* PdRh [P3m1]: LDA theoretical bandgap energy 0.00 eV
* Rb4MgP2 [R-3m]: LDA theoretical bandgap energy 0.34 eV